Calculated properties

crystal	symmetry	system	theory	result
Zn₃SnHg₂S₆	P1, triclinic	-	DD-r2SCANH	computed band gap 1.66 eV
ordered GeSe₀.₇₅Te₀.₂₅	Pm, monoclinic	uniaxial [010] strain of -1.6%	rev-vdW-DF2	cell volume per atom 24.7 Å³ per atom